Calculated properties

compound & functional & work of separation [J/m²] & shortest distance across [Å] & interface dipole [eV] \\
\hline
cubic TiCoSb (100) on top of monoclinic Al₂O₃ (100) & r2SCAN+rVV10 & 0.911 & 1.97 & 0.243 \\